γ-silicon nitride | PBE+D2 (remark: doubtful: it includes the strain energy of another functional's geometry) | total energy with respect to the P31c structure 91.93 meV/atom